Simulation summary

## CaPtSn3 (space group I4mm)
r2SCAN results
single-crystal elastic constant C11: 85.3 GPa
single-crystal elastic constant C12: 55.9 GPa
single-crystal elastic constant C13: 69.3 GPa
single-crystal elastic constant C33: 91.1 GPa
single-crystal elastic constant C44: 8.1 GPa
single-crystal elastic constant C66: 19.0 GPa

## antifluorite Rb₂O (space group Fm3̄m)
r2SCAN+rVV10 results
single-crystal elastic constant C11: 67.0 GPa
single-crystal elastic constant C12: 11.8 GPa
single-crystal elastic constant C44: 5.9 GPa

## Cs4FeO4 (space group P21/c)
r2SCAN+U results
single-crystal elastic constant C11: 37.2 GPa
single-crystal elastic constant C12: 16.2 GPa
single-crystal elastic constant C13: 21.9 GPa
single-crystal elastic constant C22: 45.9 GPa
single-crystal elastic constant C23: 14.9 GPa
single-crystal elastic constant C33: 38.1 GPa

## SrSO₄ (space group I4₁/a)
r2SCAN results
single-crystal elastic constant C11: 147 GPa
single-crystal elastic constant C12: 57.8 GPa
single-crystal elastic constant C13: 53.6 GPa
single-crystal elastic constant C33: 116 GPa
single-crystal elastic constant C44: 32.5 GPa
single-crystal elastic constant C66: 28.2 GPa

## Bi2CuO3(SO4) (space group C2/c)
r2SCAN results
single-crystal elastic constant C44: 12.3 GPa
single-crystal elastic constant C55: 42.5 GPa
single-crystal elastic constant C66: 22.8 GPa
single-crystal elastic constant C15: 14.8 GPa
single-crystal elastic constant C25: 6.2 GPa
single-crystal elastic constant C35: -5.5 GPa

## La₂ZnPdO₆ (space group P2₁/c)
r2SCAN results
single-crystal elastic constant C44: 73.3 GPa
single-crystal elastic constant C55: 63.7 GPa
single-crystal elastic constant C66: 63.5 GPa
single-crystal elastic constant C15: -6.9 GPa
single-crystal elastic constant C25: -3.2 GPa
single-crystal elastic constant C35: 6.2 GPa

## Ni3(BO3)2 (space group Pnnm)
r2SCAN+U results
single-crystal elastic constant C11: 337 GPa
single-crystal elastic constant C12: 123 GPa
single-crystal elastic constant C13: 109 GPa
single-crystal elastic constant C22: 255 GPa
single-crystal elastic constant C23: 83.3 GPa
single-crystal elastic constant C33: 304 GPa

## LaPtIn5 (space group P4/mmm)
r2SCAN results
single-crystal elastic constant C11: 129 GPa
single-crystal elastic constant C12: 39.0 GPa
single-crystal elastic constant C13: 45.8 GPa
single-crystal elastic constant C33: 120 GPa
single-crystal elastic constant C44: 29.6 GPa
single-crystal elastic constant C66: 34.3 GPa

## Sc₄RuCu₂Al (space group R3̄m)
r2SCAN results
single-crystal elastic constant C11: 167 GPa
single-crystal elastic constant C12: 83.6 GPa
single-crystal elastic constant C13: 54.7 GPa
single-crystal elastic constant C33: 199 GPa
single-crystal elastic constant C44: 45.0 GPa
single-crystal elastic constant C14: -9.8 GPa

## perovskite HgTiO₃ (space group R3̄c)
r2SCAN results
single-crystal elastic constant C11: 352 GPa
single-crystal elastic constant C12: 166 GPa
single-crystal elastic constant C13: 139 GPa
single-crystal elastic constant C33: 279 GPa
single-crystal elastic constant C44: 84.2 GPa
single-crystal elastic constant C14: -10.6 GPa

## C6H4CuN2O10 (space group C2/c)
r2SCAN+rVV10 results
single-crystal elastic constant C11: 67.3 GPa
single-crystal elastic constant C12: 19.7 GPa
single-crystal elastic constant C13: 19.2 GPa
single-crystal elastic constant C22: 25.3 GPa
single-crystal elastic constant C23: 22.4 GPa
single-crystal elastic constant C33: 70.2 GPa

## ZnGa₆Sn (space group P1̄)
r2SCAN results
single-crystal elastic constant C45: -1.5 GPa
single-crystal elastic constant C46: -3.7 GPa
single-crystal elastic constant C56: -3.8 GPa